First-principles data

Task: estimate the DFT (PBEsol) result for BaAu2In2 [I4/mmm, No. 139].
Answer: lowest optical phonon at the zone centre (negative if imaginary) 50.40 cm⁻¹

Task: estimate the HSE06 hybrid DFT result for SrCa2Ga [P4/mmm, No. 123].
Answer: lowest optical phonon at the zone centre (negative if imaginary) 57.97 cm⁻¹

Task: estimate the PET-OMAD-S (machine-learned potential) result for PdZn7 [Fm-3m].
Answer: lowest optical phonon at the zone centre (negative if imaginary) 80.99 cm⁻¹

Q: What does DFT (PBEsol) give for TiO2-II [Pbcn] (-0.5% biaxial strain in the (001) plane)?
A: The lowest optical phonon at the zone centre (negative if imaginary) is 147.4 cm⁻¹, the mean electronic relative permittivity is 7.459 and the long-wavelength refractive index (mean over directions) is 2.731.
When unstrained TiO2 (anatase, I41/amd) is measured, the refractive index is 2.6 (at 589 nm, single listed index). When unstrained TiO2 (rutile, P42/mnm) is measured, the electronic permittivity is 7.37 (weighted mean over directions).

Task: estimate the DFT (PBEsol) result for rock-salt chromium monocarbide (+1.6% (110) biaxial strain).
Answer: lowest optical phonon at the zone centre (negative if imaginary) 440.1 cm⁻¹

Task: estimate the r2SCAN meta-GGA result for Ba2LaRuO6 [R-3, No. 148] ([11-20] axis strained uniaxially by -1%) (remark: not the ground state).
Answer: lowest optical phonon at the zone centre (negative if imaginary) 49.58 cm⁻¹

Task: estimate the PET-MAD-S 1.6 (machine-learned potential) result for Sr2RuN2 [I4/mmm, No. 139].
Answer: lowest optical phonon at the zone centre (negative if imaginary) 105.7 cm⁻¹

Task: estimate the HSE06 hybrid DFT result for Sc2CrN3 [I4/mmm, No. 139] (remark: not the ground state).
Answer: lowest optical phonon at the zone centre (negative if imaginary) 161.4 cm⁻¹

Q: What does MACE-MPA-0+D3(BJ) (machine-learned potential) give for Ti2Sn3S7Se3 [P3m1, No. 156]?
A: The lowest optical phonon at the zone centre (negative if imaginary) is 15.79 cm⁻¹.

Q: What does MACE-MPA-0 (machine-learned potential) give for La4SnSe3 [I4/mmm, No. 139] ([100] axis strained uniaxially by +1.6%)?
A: The lowest optical phonon at the zone centre (negative if imaginary) is 60.75 cm⁻¹.

Q: What does PET-OMat-S (machine-learned potential) give for BaSr2Cd [I4/mmm] (on the lattice of BaSr2Zn)?
A: The lowest optical phonon at the zone centre (negative if imaginary) is 41.17 cm⁻¹.

Task: estimate the r2SCAN meta-GGA result for Cd2Mg4SOTe4 [C2, No. 5].
Answer: lowest optical phonon at the zone centre (negative if imaginary) 37.91 cm⁻¹

Q: What does r2SCAN meta-GGA give for KPbSb [P63mc]?
A: The lowest optical phonon at the zone centre (negative if imaginary) is 27.87 cm⁻¹, the mean lattice thermal conductivity at 300 K is 1.384 W/(m K), the lattice thermal conductivity along the c axis at 300 K is 0.951 W/(m K) and the mean lattice thermal conductivity at 300 K with a single isotope of each element is 1.387 W/(m K).

Task: estimate the r2SCAN+D3(BJ) result for Hf4ZrS9Te [P3m1, No. 156] ([11-20] axis strained uniaxially by +1.5%).
Answer: lowest optical phonon at the zone centre (negative if imaginary) 12.35 cm⁻¹

Q: What does PET-MAD-S 1.6 (machine-learned potential) give for Ge7C [Amm2, No. 38]?
A: The lowest optical phonon at the zone centre (negative if imaginary) is 63.61 cm⁻¹.

Q: What does MACE-MPA-0 (machine-learned potential) give for ReMn2Ga [Fm-3m, No. 225]?
A: The lowest optical phonon at the zone centre (negative if imaginary) is 163.0 cm⁻¹.

Q: What does DFT (PBEsol) give for FeB-type hafnium monosilicide [Pnma, No. 62] (+1% (100) biaxial strain)?
A: The lowest optical phonon at the zone centre (negative if imaginary) is 108.0 cm⁻¹.

Task: estimate the HSE06 hybrid DFT result for CeSnO4 [P4/mmm] (-3% biaxial strain in the (001) plane).
Answer: lowest optical phonon at the zone centre (negative if imaginary) -296.6 cm⁻¹

Q: What does r2SCAN meta-GGA give for Al2Ga2PAs3 [Pmm2, No. 25]?
A: The lowest optical phonon at the zone centre (negative if imaginary) is 73.02 cm⁻¹.

Q: What does DFT (PBEsol) give for KAgZrF6 [P312, No. 149]?
A: The lowest optical phonon at the zone centre (negative if imaginary) is 23.34 cm⁻¹, the mean electronic relative permittivity is 2.160, the long-wavelength refractive index (mean over directions) is 1.470 and the birefringence (extraordinary less ordinary index) is -0.086.

Q: What does SOGGA give for Ra2LaSbO6 [R-3] (on the lattice of Ra2LaBiO6)?
A: The lowest optical phonon at the zone centre (negative if imaginary) is 32.56 cm⁻¹, the mean electronic relative permittivity is 4.476, the long-wavelength refractive index (mean over directions) is 2.116 and the birefringence (extraordinary less ordinary index) is -0.005.

Q: What does DFT (PBEsol) give for MgScSi2 [P4/mmm, No. 123]?
A: The lowest optical phonon at the zone centre (negative if imaginary) is 145.1 cm⁻¹.

Task: estimate the PET-OMat-S (machine-learned potential) result for Mg3Zn5S5Te3 [P3m1, No. 156].
Answer: lowest optical phonon at the zone centre (negative if imaginary) 20.07 cm⁻¹, mean lattice thermal conductivity at 300 K 3.651 W/(m K), lattice thermal conductivity across the c axis at 300 K 4.543 W/(m K), lattice thermal conductivity along the c axis at 300 K 1.867 W/(m K) and mean lattice thermal conductivity at 300 K with a single isotope of each element 3.740 W/(m K)

Q: What does DFT (PBEsol) give for ZnHgSeTe [P3m1, No. 156]?
A: The lowest optical phonon at the zone centre (negative if imaginary) is 20.70 cm⁻¹.